At the r2SCAN level, Zn4Rh2Sr3 [No. 12] shows a real part of the relative permittivity at 633 nm of -3.7 and an imaginary relative permittivity (2nk) at 633 nm of 13.

At the r2SCAN level, In4Ag4Sr3 [No. 71] (remark: metallic, and in good metals electrons carry most of the heat) shows a K/μ of 2.56, a speed of sound (longitudinal) of 3.31 km/s, a speed of sound (transverse waves) of 1.68 km/s, an average elastic wave velocity v_m of 1.88 km/s, a Θ_D of 188 K and a minimal lattice thermal conductivity (k_min) of 0.42 W m-1 K-1.

According to r²SCAN+rVV10, HfPu3Na4Te8 [No. 166] has an absolute value of the spin moment μ_S at the Pu site (SOC included) of 4.93 μB, an absolute value of the spin moment μ_S at the Hf site (SOC included) of 0.17 μB and a net spin moment with SOC of 15.56 μB per formula unit.

At the r2SCAN level, RuSrSi3 [No. 107] shows a magnitude of the Ru quadrupole coupling constant of 19.6 MHz and a maximum ruthenium nuclear quadrupole resonance (NQR) frequency of 5.88 MHz.

According to r²SCAN+U+rVV10, MnCu2BaCl8 [No. 12] has a depth of the other spin channel's band edge below the valence band maximum of 0.38 eV and an opposite-spin conduction band edge above the CBM of 3.79 eV.

According to r²SCAN+rVV10 shifted to the HSE06 gap, C10H16Cl2Si2 [P21/c] has an index of refraction at 589 nm almost perpendicular to the ab-plane of 1.69, a n (E ∥ b, λ = 589 nm) of 1.71 and a real part of the refractive index at 589 nm with the electric field 6° off the a axis of 1.73.

According to r2SCAN, Al2PtRu [No. 123] has a stiffness coefficient c11 of 384 GPa, a stiffness coefficient c12 of 139 GPa, a stiffness coefficient c13 of 150 GPa, a stiffness coefficient c33 of 344 GPa, a stiffness coefficient c44 of 125 GPa and a stiffness coefficient c66 of 149 GPa.

At the r2SCAN level, Sn4Au3Li [No. 186] shows an Au 5d contribution to N(E_F) in states per eV per Au atom of 0.071, a Sn 5s contribution to N(E_F) in states per eV per Sn atom of 0.061 and a Sn 5p contribution to N(E_F) in states per eV per Sn atom of 0.36.

At the r2SCAN level, TiNb12In3 [Pmmm] shows an ε″ (interband, 3 eV) of 18 and an ε″ (interband, 5 eV) of 11.

At the r2SCAN level, Pd2RhSc3 [No. 123] shows an ε″ (interband, 3 eV) of 4.8 and an ε″ (interband, 5 eV) of 13.

According to r2SCAN, MnK2H5 [No. 123] has a minimum manganese–hydrogen bond distance d_min of 1.69 Å and a minimum potassium–hydrogen bond distance d_min of 2.84 Å.

At the r2SCAN level, PtScCa [No. 62] shows a bulk modulus B of 69 GPa.